Calculated properties

Compound	Symmetry	Method	Result
orthorhombic Sr₆Mg₅In	Cmmm, #65	DFT-r2SCAN	number of electrons in occupied 5s states per In atom 1.7; normalized first moment of the occupied In 5s projected density of states about E_F -5.01 eV; number of electrons in occupied 5p states per In atom 3.6; normalized first moment of the occupied In 5p projected density of states about E_F -0.96 eV
tetragonal manganese thiogallate (MnGa₂S₄)	I4̄, #82	DFT-r2SCAN	number of electrons in occupied 3d states per Mn atom 5.3; occupied Mn 3d band centre relative to the VBM -2.31 eV; number of electrons in occupied 4s states per Ga atom 1.0; occupied Ga 4s band centre relative to the VBM -7.70 eV; number of electrons in occupied 4p states per Ga atom 1.7; number of electrons in occupied 3p states per S atom 4.7
monoclinic C₁₆H₁₄N₂O₆S₂	P2₁/c, #14	r²SCAN+rVV10	number of electrons in occupied 2p states per C atom 2.8; occupied C 2p band centre relative to the VBM -4.16 eV; number of electrons in occupied 1s states per H atom 0.7; occupied H 1s band centre relative to the VBM -5.41 eV; number of electrons in occupied 2p states per O atom 4.7; occupied O 2p band centre relative to the VBM -3.01 eV
tetragonal SmRh₂B₂C	I4/mmm, #139	DFT-r2SCAN	number of electrons in occupied 2p states per C atom 3.3; normalized first moment of the occupied C 2p projected density of states about E_F -4.19 eV
Sr6Si2O	P21/c	DFT-r2SCAN	number of electrons in occupied 3p states per Si atom 4.4; occupied Si 3p band centre relative to the VBM -1.45 eV; number of electrons in occupied 2p states per O atom 5.4; occupied O 2p band centre relative to the VBM -4.45 eV
monoclinic Rb₂U₂TiSe₆	C2/m, #12	r²SCAN+rVV10	number of electrons in occupied 4p states per Rb atom 6.0; normalized first moment of the occupied Rb 4p projected density of states about E_F -12.08 eV; number of electrons in occupied 6d states per U atom 2.3; number of electrons in occupied 5f states per U atom 3.0; normalized first moment of the occupied U 5f projected density of states about E_F -0.93 eV; number of electrons in occupied 3d states per Ti atom 2.6
monoclinic Ba₂GaAsO	P2₁/m, #11	r²SCAN+rVV10	number of electrons in occupied 4s states per As atom 1.7; occupied As 4s band centre relative to the VBM -10.16 eV; number of electrons in occupied 4p states per As atom 4.3; occupied As 4p band centre relative to the VBM -1.92 eV; number of electrons in occupied 2p states per O atom 5.1; occupied O 2p band centre relative to the VBM -4.00 eV
orthorhombic HfNiGa₄	Cmcm, #63	DFT-r2SCAN	number of electrons in occupied 4p states per Ga atom 2.2; normalized first moment of the occupied Ga 4p projected density of states about E_F -4.58 eV